Calculated properties

| Compound | Symmetry | Case | Theory | Result |
|---|---|---|---|---|
| MnCoPdNi | Pmmm | -1% biaxial strain in the (001) plane | MACE-MPA-0 (machine-learned potential) | strain energy 1.703 meV per atom; average of the two in-plane principal stresses (tension taken as positive) -2.177 GPa |
| Ti₃GeO₈ | Cm | -1.5% biaxial strain in the (100) plane | PET-OMat-S+D3(BJ) (machine-learned potential) | strain energy 4.271 meV per atom; average of the two in-plane principal stresses (tension taken as positive) -4.044 GPa |
| Ni₄In₇Sb | R3m | +1.2% biaxial strain in the (0001) plane | CHGNet 0.3.0 (machine-learned potential) | strain energy 0.796 meV per atom; average of the two in-plane principal stresses (tension taken as positive) 0.520 GPa |
| YSc2AlN4 | Cm | +0.75% biaxial strain in the (100) plane | PET-OMAD-S (machine-learned potential) | strain energy 1.575 meV per atom; average of the two in-plane principal stresses (tension taken as positive) 3.019 GPa |
| 4H-ZnS | - | +0.75% biaxial strain in the (0001) plane | Stillinger-Weber (force field) | strain energy 0.632 meV per atom; average of the two in-plane principal stresses (tension taken as positive) 0.686 GPa |
| Cd3ZnTe2Se2 | Amm2 | -2.4% uniaxial strain along [001] | Stillinger-Weber (force field) | strain energy 2.802 meV per atom; uniaxial stress σ (positive in tension) -1.254 GPa |
| La4Ni3O8 | I4/mmm | -1% biaxial strain in the (001) plane | CHGNet 0.3.0 (machine-learned potential) | strain energy 2.134 meV per atom; average of the two in-plane principal stresses (tension taken as positive) -2.695 GPa |
| InGaAl₂Se₆ | R3 | +2% uniaxial strain along [11-20], other dimensions held | GGA-PBEsol | strain energy 3.046 meV per atom; uniaxial stress σ (positive in tension) 2.337 GPa |
| GeSiO₄ | Cmmm | +3% uniaxial strain along [010] | GGA-PBE | strain energy 9.832 meV per atom; uniaxial stress σ (positive in tension) 11.10 GPa |
| cubic KTaO₃ | - | +1.6% biaxial strain in the (111) plane | GGA-PBEsol | strain energy 7.056 meV per atom; average of the two in-plane principal stresses (tension taken as positive) 5.572 GPa |
| WMo₃S₃Se₅ | P3m1 | +1.6% biaxial strain in the (0001) plane | PET-OMAD-S+D3(BJ) (machine-learned potential) | strain energy 7.314 meV per atom; average of the two in-plane principal stresses (tension taken as positive) 4.014 GPa |
| TaVCN | P3m1 | +1.5% biaxial strain in the (10-10) plane | PET-OMat-S (machine-learned potential) | strain energy 9.718 meV per atom; average of the two in-plane principal stresses (tension taken as positive) 9.970 GPa |
| AlCu | R-3m | +0.5% uniaxial strain along [0001] | EAM (force field) | strain energy 0.206 meV per atom; uniaxial stress σ (positive in tension) 1.017 GPa |
| Hf3ZrSe8 | C2/m | +2% biaxial strain in the (100) plane | PET-OMat-S+D3(BJ) (machine-learned potential) | strain energy 8.124 meV per atom; average of the two in-plane principal stresses (tension taken as positive) 2.589 GPa |
| M'-type YTaO₄ | - | +1.6% uniaxial strain along [100], other dimensions held | MACE-MPA-0+D3(BJ) (machine-learned potential) | strain energy 2.955 meV per atom; uniaxial stress σ (positive in tension) 4.683 GPa |
| CsCl-type AgLa | Pm-3m | +1% biaxial strain in the (001) plane | PET-MAD-S 1.6 (machine-learned potential) | strain energy 0.110 meV per atom; average of the two in-plane principal stresses (tension taken as positive) 0.102 GPa |